Calculated properties

r2SCAN meta-GGA run on MgBe2O3 (space group Cc) finished: calculated density = 3.02 g/cm3, ΔE vs. competing phases = 137 meV atom⁻¹, cohesive energy per atom = 5.81 eV atom⁻¹
r2SCAN meta-GGA run on LiSr4CuO4(CO3)2 (space group I-42m) finished: calculated density = 4.51 g/cm3, ΔE vs. competing phases = -16 meV atom⁻¹, cohesive energy per atom = 5.47 eV atom⁻¹
r2SCAN meta-GGA run on LiSnS2 (space group R-3m) finished: calculated density = 4.05 g/cm3, ΔE vs. competing phases = 97 meV atom⁻¹, cohesive energy per atom = 3.50 eV atom⁻¹, density of states at the Fermi energy = 0.35 per eV per atom
r2SCAN+U run on Mn2F5 (space group P-1) finished: calculated density = 3.65 g/cm3, ΔE vs. competing phases = -5 meV atom⁻¹ [experimental value: Mn2F5 (phase not stated): density 3.93 g/cm³ (powder, X-ray density from the cell, X-ray diffraction)]
r2SCAN meta-GGA run on trinickel disulphide (space group P213) finished: calculated density = 5.83 g/cm3, ΔE vs. competing phases = 129 meV atom⁻¹, cohesive energy per atom = 4.28 eV atom⁻¹, density of states at the Fermi energy = 0.74 per eV per atom [experimental value: Ni3S2 (R32): cohesive energy 4.3 eV per atom; Ni3S2 (hexagonal, R32): density 5.87 g/cm³ (298 K)]
r2SCAN meta-GGA run on AgF3 (space group R-3c) finished: calculated density = 4.51 g/cm3, ΔE vs. competing phases = -40 meV atom⁻¹
r2SCAN+rVV10 run on V2OBr2 (space group I4/mmm) finished: calculated density = 4.70 g/cm3, ΔE vs. competing phases = 190 meV atom⁻¹, cohesive energy per atom = 4.63 eV atom⁻¹
r2SCAN+U run on Na2FeCl4 (space group Pbam) finished: calculated density = 2.63 g/cm3, ΔE vs. competing phases = 4 meV atom⁻¹